DFT results

We ran DFT (r2SCAN) on the NiPd2Co4(11-20) surface [R3m, #160] (3.9 Å thick film) and found that its electron work function is 4.41 eV.
When the (110) surface of IrPt8 [I4/mmm] (5.9 Å film) is calculated with vdW-DF2, the electron work function is 5.60 eV.
We ran mTASK on the Cu2Pt2Y(100) surface [I4/mmm, #139] (7.5 Å thick film) and found that its electron work function is 3.30 eV.
When the Sn2MoO6(001) surface [P4_2/mnm, #136] (4.9 Å thick film) is calculated with DFT (r2SCAN), the electron work function is 5.39 eV.
We ran DFT (PBEsol) on the PtLaGe2(001) surface [Cmcm, #63] (6.6 Å thick film) and found that its electron work function is 3.93 eV.
We ran hybrid DFT (HSE06) on the InCu3Au(100) surface [Imma, #74] (8.2 Å thick film) and found that its electron work function is 4.42 eV.
We ran rev-vdW-DF2 on the Cu2AgMg3(110) surface [P4/mmm, #123] (8.8 Å thick film) and found that its electron work function is 3.97 eV.
We ran BEEF-vdW on the FeV2(10-10) surface [P-3m1, #164] (14.0 Å thick film) and found that its electron work function is 4.18 eV.
When the MoV8(101) surface [I4/mmm, #139] (11.3 Å thick film) is calculated with DFT (r2SCAN), the electron work function is 3.88 eV.
When the (10-11) surface of CeAl2Ge2 [P-3m1] (9.7 Å film) is calculated with DFT-LDA, the electron work function is 3.86 eV.
We ran DFT (r2SCAN) on the Zn3Ni2PtZr3(10-10) surface [P-62m, #189] (12.0 Å thick film) and found that its electron work function is 3.81 eV.
We ran hybrid DFT (HSE06) on the InZnZr2(100) surface [I4/mmm, #139] (8.7 Å thick film) and found that its electron work function is 3.84 eV.
When the (100) surface of CaIr2GaSi [P4/nmm] (6.2 Å film) is calculated with DFT-LDA, the electron work function is 4.50 eV.
When the (110) surface of tetragonal CeC2 [I4/mmm] (7.9 Å film) is calculated with MS1, the electron work function is 2.52 eV. Experimentally, CeC2 (I4/mmm) has a work function of 2.49 eV.
We ran vdW-DF2 on the PdPt2B(110) surface [Cmcm, #63] (9.7 Å thick film) and found that its electron work function is 5.44 eV.
When the SnIr2Sc3(110) surface [P4/mmm, #123] (8.8 Å thick film) is calculated with vdW-DF3-opt2, the electron work function is 4.06 eV.
We ran WC on the GaZnIrTi(110) surface [F-43m, #216] (12.9 Å thick film) and found that its electron work function is 4.51 eV.
When the PtCoIr2(110) surface [P4mm, #99] (5.7 Å thick film) is calculated with vdW-DF-C09, the electron work function is 5.13 eV.
When the Al3Nb2(100) surface [C2/m, #12] (10.4 Å thick film) is calculated with DFT-LDA, the electron work function is 4.29 eV.
We ran hybrid DFT (HSE06) on the (10-10) surface of IrRh2NiAl4 [R-3m] (3.6 Å film) and found that its electron work function is 4.48 eV.
When the AgNiSc2(110) surface [P4/mmm, #123] (9.0 Å thick film) is calculated with r²SCAN+rVV10, the electron work function is 3.50 eV.
We ran r²SCAN+SOC on the Pt4V(101) surface [I4/m, #87] (9.8 Å thick film) and found that its electron work function is 5.13 eV.
We ran BLYP on the InPdRhY(110) surface [F-43m, #216] (9.4 Å thick film) and found that its electron work function is 3.30 eV.
When the ZrZn2Ge2(001) surface [Cmcm, #63] (5.7 Å thick film) is calculated with DFT (PBEsol), the electron work function is 4.51 eV.
When a film, in (100) orientation, of ScGeO (with a thickness of about 7 Å, orientation given in the ordered crystal's own axes) is calculated with HISS, the electron work function is 4.05 eV.
We ran HSE12s on the NbTiSi4(100) surface [C2/m, #12] (20.4 Å thick film) and found that its electron work function is 4.30 eV.
We ran r²SCAN+D3(BJ) on an ultrathin sheet of Sn2S3Te [Pmc2_1, #26] (thickness of 2 layers) (remark: doubtful) and found that its electron work function is 5.86 eV.
When the LaMg8(110) surface [I4/mmm, #139] (20.3 Å thick film) is calculated with HSEsol, the electron work function is 3.37 eV.
When a film, in (001) orientation, of InPtSr (thickness t ≈ 14 Å (ordered-cell indices), Au substitution at the outermost Pt sites) is calculated with HISS, the electron work function is 3.58 eV.
When B substituting for C in a sheet of Sc4C2F3 (1 in 8) is calculated with DFT-LDA (remark: doubtful), the electron work function is 4.36 eV.
When the SnCuRhMg(110) surface [F-43m, #216] (6.7 Å thick film) is calculated with hybrid DFT (HSE06), the electron work function is 4.33 eV.
When the (010) surface of Ta3NbV [C2/m] (9.1 Å film) is calculated with TASK, the electron work function is 4.52 eV.